Calculated properties

crystal  space group  case  method  remark  result
a Si dangling bond (backed by three N) near the interface of Si3N4 on the polar faces of GaN  -  5.1 Å into the amorphous Si3N4 from interface 2, the N face, (000-1), of GaN against Si3N4, total charge 0, reaction: Si-H + HF → Si-F + H2  r2SCAN+rVV10 + transition-state theory with a kT/h prefactor  one path at one site in one model; not checked against measurements  log10(k_forward [s⁻¹]), ZPE included, at 125 °C -6.9; log10(k_forward [s⁻¹]), ZPE included, at 400 °C 1.4; log10 k_−1 (k_−1 in s⁻¹, reverse step, ZPE-corrected) at 125 °C 5.5; log10 k_−1 (k_−1 in s⁻¹, reverse step, ZPE-corrected) at 400 °C 8.7
amorphous Ta2O5 with 4.7 OH per nm²  -  reaction Hf(NO3)4 → Hf(NO3)3* + NO3* (with one of the surface's OH pulled off it and onto the Hf), 1.27 nm² cell  rev-vdW-DF2//r2SCAN+rVV10  not checked against measurements; one patch of a glass that a learned potential made; the slab has a lower form  adsorbed-product state energy with respect to the isolated reactants -1.47 eV
non-crystalline InGaZnO₄  -  Zn atom (neighbours O at 1.90, 1.91, 1.99 and 2.03 Å; nearest metal Zn at 2.86 Å; 4.37 Å from the defect) at an O vacancy holding two H (charge +1; as two H on metals; the missing O was bonded to 3 In and 1 Zn; nearest metals Zn at 1.7 Å, In at 2.3 Å, In at 2.3 Å, In at 2.5 Å and Zn at 3.0 Å)  LAK on r2SCAN geometries  a learned potential made the glass; the structure isn't a minimum in HSE06; the isotropic part lacks core polarization; this form is never the stable one in HSE06  contact hyperfine coupling to the Zn-67 nucleus 6.0 MHz; zinc-67 principal hyperfine parameter A of smallest magnitude 4.8 MHz; intermediate-magnitude principal value of the ⁶⁷Zn hyperfine tensor 5.3 MHz; ⁶⁷Zn hyperfine principal value (largest in magnitude) 8.0 MHz
gas-phase reaction GeMe3(OMe) → GeMe2(OMe) + Me  -  -  a collision-limit estimate on CCSD(T)//PBE0-D3(BJ)  not checked against measurements  log10 of an upper bound on the high-pressure rate constant in s⁻¹ at 200 °C -18.5; log10 of an upper bound on the high-pressure rate constant in s⁻¹ at 300 °C -12.1; log10 of an upper bound on the high-pressure rate constant in s⁻¹ at 400 °C -7.5
Si(111) with a single hydrogen atom chemisorbed on each first-layer silicon atom  -  etch step (*Si)3SiH + F(g) → (*Si)3Si• + HF(g) (F• taking H), periodic slab with a lateral area of 1.15 nm²  r2SCAN+rVV10  -  zero-point energy correction to the reaction energy from separated reactants to separated products 0.04 eV
the reaction CH3CCHC* → CH2CCHC* + H* on Rh(111)  -  -  r2SCAN+rVV10//rev-vdW-DF2  the same calculation in rev-vdW-DF2 missed its lab check; the slab's lower magnetic state isn't used  forward barrier E_a,fwd, referenced to the adsorbed reactant 0.40 eV
LaCu2  P6/mmm  averaged over orientations, single crystal with fully diffuse surfaces  r2SCAN + a Boltzmann size-effect model  not checked against measurements; its bulk resistivity comes from a calculation that missed its lab check  resistivity of a 5 nm wide square wire at 295 K 43.7 μΩ·cm; resistivity of a 10 nm wide square wire at 295 K 31.5 μΩ·cm; resistivity of a 20 nm wide square wire at 295 K 25.5 μΩ·cm; resistivity of a 50 nm wide square wire at 295 K 22.1 μΩ·cm
free pair of neutral silver and tellurium atoms  -  pair energy minus the sum of the isolated-atom energies, lowest state found  scalar-relativistic r2SCAN  not checked against measurements  pair interaction energy at an interatomic distance of 0.35 Å 9130.7 eV; pair interaction energy at an interatomic distance of 0.4 Å 6332.0 eV; pair interaction energy at an interatomic distance of 0.45 Å 4594.4 eV; pair interaction energy at an interatomic distance of 0.5 Å 3419.8 eV; pair interaction energy at an interatomic distance of 0.6 Å 1944.4 eV; pair interaction energy at an interatomic distance of 0.7 Å 1123.6 eV